Computed values

## triclinic NiPd$_{2}$O$_{5}$ (P-1)
r2SCAN+U results
density: 6.74 g/cm³
energy above competing phases: 40 meV/atom

## trigonal CaMg$_{2}$I$_{6}$ (P-31m)
HSE06 hybrid DFT results
calculated least direct gap: 4.03 eV
calculated band gap with spin-orbit coupling: 3.73 eV

## cubic Zr$_{4}$Sb$_{3}$ (I-43d)
r2SCAN meta-GGA results
shear modulus: 60 GPa
Young's modulus: 152 GPa

## rhombohedral Mg$_{5}$Mn$_{3}$O$_{8}$ (R-3m)
r2SCAN+U results
formation energy: -2.62 eV per atom

## Li2O (Fddd)
HSE06 hybrid DFT results
calculated least direct gap: 5.52 eV

## cubic Mn$_{22}$GaB$_{6}$ (F-43m)
r2SCAN meta-GGA results
volume: 11.2 Å³ per atom

## MnRhZnSn (I-4m2)
r2SCAN meta-GGA results
formation energy: -0.27 eV per atom

## rhombohedral ZnS (R3m), spin polarisation off
r2SCAN+rVV10 results
formation energy: -0.66 eV per atom
measured: ZnS (zincblende, F-43m): formation enthalpy = -206 kJ/mol (298.15 K)

## ZnCr₃B (Cmcm)
r2SCAN meta-GGA results
density: 6.28 g/cm³
energy above competing phases: 385 meV/atom
cohesive energy: 3.44 eV/atom
states at Fermi level: 0.34 per eV per atom

## hexagonal ScAl$_{2}$N$_{3}$ (P6$_{3}$/mmc)
r2SCAN meta-GGA results
volume: 9.4 Å³ per atom

## tetragonal Ge$_{2}$SiO$_{6}$ (P4$_{2}$/mnm)
r2SCAN meta-GGA results
volume: 8.8 Å³ per atom

## trigonal Co$_{2}$Rh(01-11) (P-3m1)
r2SCAN+rVV10 results
surface energy: 2.34 J/m²